First-principles data

| compound | case | theory | remark | Mg 2p3/2 relative binding energy (substrate line set to zero) [eV] |
|---|---|---|---|---|
| clean (100)-oriented MgO surface | surface Mg atom (bonded to 3 O, and to F of the adsorbate; 0.6 Å above the adsorbate-free surface's top heavy atom) beside reacted XeF2 (split into Xe (with no bond to the surface) and 2 × F (on Mg)), coverage 0.71 × 10¹⁴ cm⁻² | HSE06 ΔSCF on r2SCAN+rVV10 geometries | its lab check passed, but had no case like this; other products may be lower | 1.34 |